Calculated properties

Ta3WC3 (R3m), neutral Ta vacancy (site 2 of 3), 28-atom cell, from the pure elements; OFR2 (remark: doubtful: it includes the strain energy of another functional's geometry); formation energy E_f 3.9 eV
Ag2Cu7 (C2/m), neutral N interstitial, 27-atom cell, Ag-rich; r²SCAN+rVV10; formation energy E_f 1.5 eV